Simulation summary

Formula & Symmetry & System & Functional & Computed band gap [eV] & observed \\
\hline
Ga3GeCN3 & Pm & at 4.5 GPa & r2SCAN+D3(BJ)-ATM & 2.65 & - \\
Zr3S2Se4 & R3 & +2% uniaxial strain along [0001] & DD-RSH-CAM & 1.33 & - \\
AlKTe2 & No. 140 & - & evGW@r2SCAN & 3.24 & - \\
SnCaSeO6 & No. 149 & - & GGA-PBEsol & 2.33 & - \\
Nb2B3 & Imm2 & - & HSE & 0.00 & - \\
B1 AlN & - & -3.6% biaxial strain in the (001) plane & AM05 & 4.58 & unstrained AlN (wurtzite, P63mc): band gap 6.2 eV (300 K, direct) \\
SnCdAg2Se2Te2 & No. 42 & - & HSE & 0.38 & - \\
VMo2HfC4 & No. 139 & on the lattice of HfNb2VC4 & HSE & 0.00 & - \\